Computed values

H-terminated Ru(0001) with one H atom in every fcc hollow, (cyclopentadienyl)tris(dimethylamido)hafnium adsorbed, 1.01 nm² of surface per supercell / optB88-vdW//r²SCAN+rVV10 (remark: not checked against measurements; a lower, reacted state exists) / adsorption energy of the intact molecule, negative when bound -1.11 eV
methyl-terminated amorphous SiO₂ with residual OH (2.8 Si-CH₃ and 1.4 OH per nm²), a model of SiOCH, (1-ethyl-1,4-cyclohexadiene)(ethylbenzene)ruthenium adsorbed, 1.45 nm² of surface per supercell / rev-vdW-DF2//r²SCAN+rVV10 (remark: not checked against measurements; one patch of a glass that a learned potential made; the slab may have a lower form) / adsorption energy of the intact molecule, negative when bound -0.78 eV
Cu (111), bare, HfCl4 adsorbed on a full inhibitor layer of diethyl sulfide (bound by Et2S → C4H9S* + ½ H2; 2.7 per nm²), 1.48 nm² of surface per supercell / r²SCAN+rVV10 (remark: not checked against measurements; the inhibitors move aside, over an unknown barrier) / adsorption energy of the intact molecule, negative when bound -1.12 eV
Co (0001), bare, tetrakis(dimethylamido)hafnium adsorbed on a full inhibitor layer of butanethiol (bound by BuSH → C4H9S* + ½ H2; 6.1 per nm²), less one molecule per cell,, 1.47 nm² of surface per supercell / optB88-vdW//r²SCAN+rVV10 (remark: not checked against measurements) / adsorption energy of the intact molecule, negative when bound -0.80 eV
Pt (111), bare, tricarbonyl(trimethylenemethane)ruthenium adsorbed on a full inhibitor layer of ethanol (bound by EtOH → C2H5O* + ½ H2; 4.2 per nm²), 1.67 nm² of surface per supercell / optB88-vdW//r²SCAN+rVV10 (remark: not checked against measurements; the reference layer relaxed to a lower form) / adsorption energy of the intact molecule, negative when bound -0.58 eV
bare C54-TiSi2(001), HfCl4 adsorbed on a full inhibitor layer of trimethoxy(propyl)silane (bound by Si(nPr)(OMe)3 → SiC5H13O2* + CH3O*; 1.3 per nm²), less one molecule per cell,, 1.57 nm² cell / rev-vdW-DF2//r²SCAN+rVV10 (remark: not checked against measurements; the slab has a lower form) / adsorption energy of the intact molecule, negative when bound -3.65 eV
a-Al₂O₃ slab with 7.2 surface OH per nm², PCl3 adsorbed, 1.11 nm² of surface per supercell / rev-vdW-DF2//r²SCAN+rVV10 (remark: not checked against measurements; includes a surface proton's move; one patch of a glass that a learned potential made; the slab has a lower form) / adsorption energy of the intact molecule, negative when bound -0.68 eV
bare noncrystalline HfO₂, HfCl4 adsorbed on a full inhibitor layer of (dimethylamino)trimethylsilane (bound by SiMe3(NMe2) → SiC3H9* + C2H6N*; 0.8 per nm²), 1.19 nm² of surface per supercell / optB88-vdW//r²SCAN+rVV10 (remark: not checked against measurements; one patch of a glass that a learned potential made) / adsorption energy of the intact molecule, negative when bound -2.90 eV
a-TiO₂ slab with 4.1 surface OH per nm², tris(acetylacetonato)ruthenium adsorbed, 1.46 nm² of surface per supercell / rev-vdW-DF2//r²SCAN+rVV10 (remark: not checked against measurements; a lower, reacted state exists; one patch of a glass that a learned potential made) / adsorption energy of the intact molecule, negative when bound -1.23 eV
clean (100)-oriented TiN surface, (2,4-dimethylpentadienyl)(ethylcyclopentadienyl)ruthenium adsorbed, 1.16 nm² of surface per supercell / RPBE//r²SCAN+rVV10 (remark: not checked against measurements; its electronic state is in doubt) / adsorption energy of the intact molecule, negative when bound 0.57 eV
bare W(110), SiH2I2 adsorbed on a full inhibitor layer of butanethiol (bound by BuSH → C4H9* + S* + ½ H2; 2.7 per nm²), less one molecule per cell,, 1.48 nm² cell / rev-vdW-DF2//r²SCAN+rVV10 (remark: not checked against measurements) / adsorption energy of the intact molecule, negative when bound -2.90 eV
hydroxylated m-ZrO₂(1̄11) with 4.5 bridging OH/nm², HfCl4 adsorbed, 1.33 nm² of surface per supercell / optB88-vdW//r²SCAN+rVV10 (remark: not checked against measurements; includes a rearrangement of the surface) / adsorption energy of the intact molecule, negative when bound -3.14 eV
Cu₂O(100) surface bearing 5.6 bridging OH groups per nm², representing the native oxide of copper, HfCl4 adsorbed on a full inhibitor layer of acetic acid (bound by AcOH + OH* → C2H3O2* + H2O; 5.6 per nm²), less one molecule per cell,, 1.43 nm² of surface per supercell / optB88-vdW//r²SCAN+rVV10 (remark: not checked against measurements; includes a rearrangement of the surface) / adsorption energy of the intact molecule, negative when bound -1.61 eV
amorphous Si₂N₂O slab bearing NH₂ (1.7 nm⁻²), OH (3.4 nm⁻²) and NH (3.4 nm⁻²), MoF6 adsorbed, 1.18 nm² of surface per supercell / optB88-vdW//r²SCAN+rVV10 (remark: not checked against measurements; includes a surface proton's move; one patch of a glass that a learned potential made; the slab has a lower form) / adsorption energy of the intact molecule, negative when bound -1.17 eV
non-crystalline Si₃N₄ with 4.3 surface NH₂ and 4.3 surface NH per square nanometer, tricarbonyl(trimethylenemethane)ruthenium adsorbed on a full inhibitor layer of benzenethiol (bound by PhSH + NH2* → C6H5S* + NH3; 3.4 per nm²), 1.16 nm² of surface per supercell / ωB97M-V//r²SCAN+rVV10 (remark: not checked against measurements; one patch of a glass that a learned potential made; the slab has a lower form) / adsorption energy of the intact molecule, negative when bound -0.58 eV
bare Mo(110), Mo(CO)6 adsorbed on a full inhibitor layer of pivalic acid (bound by tBuCOOH → C5H9O* + O* + ½ H2; 2.6 per nm²), less one molecule per cell,, 1.54 nm² cell / rev-vdW-DF2//r²SCAN+rVV10 (remark: not checked against measurements) / adsorption energy of the intact molecule, negative when bound -0.70 eV
H-terminated Si(100)-(2×1), one H per surface dimer atom, methylsilane adsorbed, 1.18 nm² of surface per supercell / optB88-vdW//r²SCAN+rVV10 (remark: not checked against measurements) / adsorption energy of the intact molecule, negative when bound -0.33 eV
AlN(0001) with 0.75 ML NH₂ + 0.25 ML NH₃ on the surface Al atoms, dimethylbis(methylcyclopentadienyl)hafnium adsorbed, 1.00 nm² of surface per supercell / ωB97M-V//r²SCAN+rVV10 (remark: not checked against measurements; the polar slab has an unscreened field) / adsorption energy of the intact molecule, negative when bound -0.83 eV